aluminum on the gallium site with added fluorine near the interface of a-Al₂O₃ on a-InGaZnO₄, 2.2 Å deep in a-InGaZnO₄, measured from interface 1 | HSE06 (remark: one site in one model; an unsure charge correction; this method missed its lab check) | Et − Ev (+1/-1), a-InGaZnO₄: 1.08 eV
(Sn_Ga + F) near the a-SiO₂/a-InGaZnO₄ interface (model 2), 2.5 Å deep in a-InGaZnO₄, measured from interface 1 | HSE06 (remark: one site in one model; the glass itself may hold the carrier; includes a wider rearrangement of the stack; its depth differs with its charge; this method missed its lab check) | Et − Ev (+2/0), a-InGaZnO₄: 0.55 eV